Q: What does r2SCAN, from the Fermi surface give for Al₇Ta₆ (R-3m)?
A: The mean plasma frequency is 3.64 eV.

Task: estimate the r2SCAN, from the Fermi surface result for Al₃Co₄Si (Im-3m).
Answer: mean plasma frequency 4.51 eV

Task: estimate the r2SCAN, from the Fermi surface result for BGe₂Ru₃Zr₃ (P-62m).
Answer: mean plasma frequency 3.53 eV

Q: What does r2SCAN, from the Fermi surface give for AlCuNi (Cmcm)?
A: The mean plasma frequency is 6.04 eV.

Q: What does r2SCAN, from the Fermi surface give for Co₃Fe₂Si (P-3m1)?
A: The mean plasma frequency is 5.55 eV.

Task: estimate the r2SCAN, from the Fermi surface result for TaNb4C4 (I4/m).
Answer: mean plasma frequency 4.00 eV

Q: What does r2SCAN+rVV10, from the Fermi surface give for CuLi₂Rh (Pmmm)?
A: The mean plasma frequency is 5.58 eV.

Task: estimate the r2SCAN, from the Fermi surface result for BaGe₂Ir₃ (P6/mmm).
Answer: mean plasma frequency 5.06 eV

Task: estimate the r2SCAN, from the Fermi surface result for Co₂CuNi₄ (R-3m).
Answer: mean plasma frequency 6.91 eV

Q: What does r2SCAN, from the Fermi surface give for TaNiGe (Pnma)?
A: The mean plasma frequency is 2.89 eV.

Q: What does r2SCAN, from the Fermi surface give for γ′-AlNi₃?
A: The mean plasma frequency is 4.49 eV.

Q: What does r2SCAN, from the Fermi surface give for L21 Co₂MnSi?
A: The mean plasma frequency is 4.86 eV.

Task: estimate the r2SCAN, from the Fermi surface result for IrLaSi₃ (I4mm).
Answer: mean plasma frequency 4.02 eV

Task: estimate the r2SCAN, from the Fermi surface result for Ta3AlC (Cmcm).
Answer: mean plasma frequency 3.61 eV

Task: estimate the r2SCAN, from the Fermi surface result for Al₄Ta₂Zr (I4/mmm).
Answer: mean plasma frequency 2.24 eV

Task: estimate the r2SCAN+rVV10, from the Fermi surface result for Ag₂AlLi (Fm-3m).
Answer: mean plasma frequency 8.62 eV

Task: estimate the r2SCAN, from the Fermi surface result for IrO₂ (Pa-3).
Answer: mean plasma frequency 3.12 eV

Q: What does r2SCAN, from the Fermi surface give for Fe₃Ni₁₃ (P-6m2)?
A: The mean plasma frequency is 5.70 eV.

Task: estimate the r2SCAN, from the Fermi surface result for AlNiTh (P-62m).
Answer: mean plasma frequency 2.67 eV

Q: What does r2SCAN, from the Fermi surface give for Co₈LaSi₅ (I4/mcm)?
A: The mean plasma frequency is 2.16 eV.

Task: estimate the r2SCAN, from the Fermi surface result for AlCuSm (P-62m).
Answer: mean plasma frequency 3.03 eV

Q: What does r2SCAN, from the Fermi surface give for GaNi₂Sc (P6₃/mmc)?
A: The mean plasma frequency is 4.85 eV.

Task: estimate the r2SCAN, from the Fermi surface result for Ir2Si (Pnma).
Answer: mean plasma frequency 3.18 eV

Task: estimate the r2SCAN, from the Fermi surface result for GeNb (P2₁3).
Answer: mean plasma frequency 3.96 eV

Task: estimate the r2SCAN, from the Fermi surface result for Al₈Mn₄Th (I4/mmm).
Answer: mean plasma frequency 2.40 eV

Q: What does r2SCAN, from the Fermi surface give for Co₄Ga₃Ge (Im-3m)?
A: The mean plasma frequency is 4.57 eV.

Task: estimate the r2SCAN, from the Fermi surface result for AlCrCu (P4/nmm).
Answer: mean plasma frequency 2.08 eV

Q: What does r2SCAN, from the Fermi surface give for full-Heusler AlCo₂Cr?
A: The mean plasma frequency is 2.87 eV.

Q: What does r2SCAN, from the Fermi surface give for CuRh₆Ti₅ (Immm)?
A: The mean plasma frequency is 3.36 eV.

Q: What does r2SCAN, from the Fermi surface give for Ca₂Ir₃Mn (R-3m)?
A: The mean plasma frequency is 2.62 eV.

Task: estimate the r2SCAN+rVV10, from the Fermi surface result for Heusler CuRh₂Sn (Fm-3m).
Answer: mean plasma frequency 5.18 eV

Task: estimate the r2SCAN, from the Fermi surface result for AlGeLa (I4₁md).
Answer: mean plasma frequency 1.38 eV